Compound, Space group, Case, Method, Result, observed
β-SnLi, I41/amd, -, optB88-vdW, E_form -0.34 eV atom⁻¹, SnLi (ζ): formation enthalpy = -70.2 kJ/mol
orthorhombic Sr-Pd-Ag compound Sr7Pd2Ag2, Imm2, -, r2SCAN+SOC, density of states N(E) averaged over approximately EF ± 0.4 eV 0.586 states/eV per atom, -
tetragonal BiYO2F2, P-4m2, "Y_Bi⁰, 24-atom supercell, elemental reference states", MACE-MPA-0 (machine-learned potential), defect formation energy -6.02 eV, -
tetragonal Zr2Hf3C2N3, I4mm, -, SevenNet-0 (machine-learned potential), E_form -1.48 eV atom⁻¹, -